KAgCdSe2 (P-1)
functional: HSE06 hybrid DFT
lattice constant a: 5.937 Å
lattice constant b: 7.150 Å
lattice constant c: 7.383 Å

CaZnO2 (Pnma), calcium-site silver, 1 of 8 replaced
functional: r2SCAN meta-GGA
lattice constant a: 5.594 Å
lattice constant b: 3.180 Å
lattice constant c: 10.67 Å
mean distance from the doped site to its 7 nearest neighbours: 2.485 Å
change in volume per atom: -0.152 %

La8As3PSe4 (R-3m), Cl substituting for Se (site 1 of 2), 1 in 8
functional: r2SCAN meta-GGA
lattice constant a: 8.657 Å
lattice constant c: 21.34 Å
mean distance from the doped site to its 6 nearest neighbours: 3.199 Å
change in volume per atom: -0.269 %

Ba2ZnO3 (C2/c), Ca substituting for Ba (site 1 of 2), 1 in 8
functional: r2SCAN meta-GGA
lattice constant a: 5.831 Å
lattice constant b: 11.26 Å
lattice constant c: 12.44 Å
mean distance from the doped site to its 6 nearest neighbours: 2.573 Å
change in volume per atom: -2.474 %

SnGe5 (P21)
functional: r2SCAN meta-GGA
lattice constant a: 6.045 Å
lattice constant b: 6.121 Å
lattice constant c: 7.291 Å

SrCu2SnSb2 (P-3m1), antimony-site phosphorus, 1 of 8 replaced
functional: r2SCAN meta-GGA
lattice constant a: 4.415 Å
lattice constant c: 8.619 Å
mean distance from the doped site to its 3 nearest neighbours: 2.305 Å
change in volume per atom: -2.306 %

Ba4SrAu2O8 (I4/mmm), barium-site sodium, 1 of 12 replaced
functional: r2SCAN meta-GGA
lattice constant a: 8.556 Å
lattice constant c: 6.962 Å
mean distance from the doped site to its 8 nearest neighbours: 2.804 Å
change in volume per atom: -0.299 %

AgAl5 (P3m1)
functional: r2SCAN meta-GGA
lattice constant a: 2.857 Å
lattice constant c: 27.49 Å